Simulation summary

compound	symmetry	case	theory	remark	E_surf [J m-2]
tetragonal Al3Fe2Mn	P4/mmm	(1 0 1) facet, 8.1 Å thick	PET-OMat-S (machine-learned potential)	-	2.14
tetragonal Ni4ZrP2	P42/mnm	(0 0 1) facet, 3.5 Å thick	MACE-MPA-0 (machine-learned potential)	-	1.84
Ca5Mg	P-6m2	(11-20) surface, 3.8 Å film	HSE	doubtful: it includes the strain energy of another functional's geometry	0.49
tetragonal La5As4S	I4/mmm	(1 1 0) facet, 9.1 Å thick	r²SCAN+D4	-	0.73
orthorhombic Zn3Zr2	Cmcm	(0 0 1) facet, 6.3 Å thick	r²SCAN+SOC	doubtful: it includes the strain energy of another functional's geometry	1.74
tetragonal CdCN2	I-42d	(1 1 0) facet, 10.3 Å thick	DFT-LDA	doubtful: it includes the strain energy of another functional's geometry	0.34
tetragonal PdTa	P4/nmm	(1 1 0) facet, 4.6 Å thick	r²SCAN+SOC	doubtful: it includes the strain energy of another functional's geometry	2.20
orthorhombic Ni5Co6Ir	Immm	(0 0 1) facet, 5.2 Å thick	DFT-LDA	doubtful: it includes the strain energy of another functional's geometry	3.50
tetragonal CuAu2Ta	P4mm	(1 1 0) facet, 10.1 Å thick	r²SCAN	-	1.68
tetragonal Al2IrTi	I-4m2	(1 0 0) facet, 7.8 Å thick	GGA-PBEsol	-	1.97
trigonal PtNi	P3m1	(11-20) facet, 8.0 Å thick	r²SCAN	-	2.17
tetragonal Ru2TaGe	I4/mmm	(1 0 0) facet, 4.1 Å thick	PET-OMAD-S (machine-learned potential)	-	2.18
tetragonal CsClF	I4/mmm	(1 1 0) facet, 12.0 Å thick	PET-MAD-S 1.6+D3(BJ) (machine-learned potential)	-	0.19
orthorhombic AlGa2Mg3	Ibam	(0 1 0) facet, 7.1 Å thick	GGA-PBEsol	-	0.72
orthorhombic PdK2Te2	Immm	(1 0 0) facet, 6.0 Å thick	PET-OMat-S (machine-learned potential)	-	0.47
monoclinic TiZr2C2	C2/m	(0 1 0) facet, 4.7 Å thick	HSE	doubtful: it includes the strain energy of another functional's geometry	1.79
monoclinic Nb2Ta9	C2/m	(0 0 1) facet, 10.9 Å thick	HSE	doubtful: it includes the strain energy of another functional's geometry	2.96
Co5Ni	P-62m	(10-10) surface, 14.8 Å film	DFT-LDA	doubtful: it includes the strain energy of another functional's geometry	3.30
monoclinic Ru2Ag3LiO6	C2/m	(0 1 0) facet, 8.9 Å thick	r²SCAN+rVV10	doubtful: it includes the strain energy of another functional's geometry	1.77
tetragonal Nb6Ta	I4/mmm	(1 0 0) facet, 6.5 Å thick	r²SCAN	doubtful: the cells may differ in a second way, such as a distortion that only some of them made, so their differences needn't come from the stated change	2.66
tetragonal NiPtCo2	I4/mmm	(1 0 0) facet, 5.4 Å thick	PET-OMat-S (machine-learned potential)	-	2.35
Y2CoZn	P4/mmm	(110) surface, 4.8 Å film	r²SCAN	doubtful: it includes the strain energy of another functional's geometry	1.21
InAlBP3	P3m1	(11-20) surface, 9.3 Å film	GGA-PBEsol	-	0.41
tetragonal Pt2FeTa	I4/mmm	(1 0 0) facet, 3.8 Å thick	HSE	doubtful: it includes the strain energy of another functional's geometry	2.55
monoclinic AgAuPd	C2	(1 0 0) facet, 9.2 Å thick	HSE	doubtful: it includes the strain energy of another functional's geometry	0.98
orthorhombic AlWO4	Cmmm	(1 0 0) facet, 6.3 Å thick	HSE	doubtful: it includes the strain energy of another functional's geometry	1.79
cubic PdIrLa2	Fm-3m	(1 1 0) facet, 10.1 Å thick	r²SCAN	-	0.78
GaO	Immm	(010) surface, 9.9 Å film	HISS	doubtful: it includes the strain energy of another functional's geometry	0.56
cubic NH4At	P-43m	(1 1 0) facet, 6.2 Å thick	DFT-LDA	doubtful: it includes the strain energy of another functional's geometry	0.21
monoclinic RhAsP	P21/c	(0 0 1) facet, 5.5 Å thick	GGA-PBEsol	-	1.31
cubic TlKCl2	Fm-3m	(1 1 0) facet, 8.0 Å thick	r²SCAN	-	0.21
cubic CoFeMnV	F-43m	(1 1 0) facet, 4.0 Å thick	r²SCAN	doubtful	2.40